formula; symmetry; system; method; result
zirconium titanium tantalum nitride ZrTi2TaN4; P2/m, #10; point defect C(N) (next to 2 Ta, 3 Ti and 1 Zr), 1/16 substitution; HSE06; substitution energy 0.79 eV
zinc tin sulfide Zn2SnS4; P-42m, #111; -; HSE06; computed band gap 2.42 eV
calcium lanthanum aluminum silicide CaLaAl2Si2; P-3m1, #164; point defect Na(Ca), 1/4 substitution; HSE06; density of states within about 0.4 eV of the Fermi level 0.350 states/eV per atom
Al6P5As; C222, #21; point defect Ge(Al) (next to 4 P), Ge doping level: 8.33%; r2SCAN; "lattice constant a 5.534 Å; lattice constant b 16.43 Å; lattice constant c 5.529 Å; mean distance from the doped site to its 4 nearest neighbours 2.409 Å; change in volume per atom 0.101 %"
CoPd4Al5 intermetallic; P4/mmm, #123; -; SevenNet-0 (machine-learned potential); volume 14.0 Å³/atom
hafnium vanadium oxide Hf3VO8; C2/m, #12; neutral point defect v(O) (site 3 of 3), supercell size: 36 atoms, reference: pure elements; PBEsol; formation energy 5.05 eV
CaMg2Cu4; -; (100) film, about 8 Å thick (on the ordered crystal's own axes), with Ag for the outermost Cu; optB88-vdW; computed band gap 0.00 eV
ordered Al0.5Ga3.5C3; Pm, #6; -; PBEsol+D3(BJ); hole mass (harmonic mean over directions) 0.414 m_e